Computed values

| Formula | Space group | Theory | Result |
|---|---|---|---|
| tetragonal VNiCuZn | P4mm, no. 99 | r²SCAN | volume 12.1 Å3/atom |
| P2TeSe6 | R3 | r2SCAN+rVV10 | B0 20 GPa |
| cubic Cu₃Co₄O₁₂ | Im3̄, no. 204 | r2SCAN+U | net magnetic moment μ 0.16 Bohr magnetons per atom |
| tetragonal CdZnS₂ | P4̄m2, no. 115 | r²SCAN | EFG Vzz (S) -1.94 ×10²¹ V/m²; η of the EFG at S 0.43; unsigned quadrupole coupling constant (QCC) of S 3.25 MHz; highest zero-field quadrupole resonance frequency of the S nuclei 1.68 MHz |